DFT results

## F2 Ga1 (C2/c, no. 15)
r2SCAN shifted to the HSE06 gap results
index of refraction for 589 nm light polarized perpendicular to the bc-plane: 1.74
n (E ∥ b, λ = 589 nm): 1.77
refractive index n in the crystallographic c direction at λ = 589 nm: 1.80